We ran PET-OMAD-S (machine-learned potential) on the PdSi (001) surface [Pmmn] (20.0 Å thick film) and found that its surface energy is 1.21 J/m2.

We ran GGA-PBE on a neutral Bi vacancy in InGaAsBi [R3m] (28-atom cell, from the pure elements) and found that its formation energy is 1.99 eV.